DFT results

compound & space group & functional & net magnetic moment μ [μB/atom] & experiment \\
\hline
hcp Co & P63/mmc & DFT-r2SCAN & 1.77 & saturation moment per atom = 1.72 μB (from saturation magnetisation) \\
monoclinic Mn2V2O5F7 & C2, no. 5 & DFT-r2SCAN & 0.44 & - \\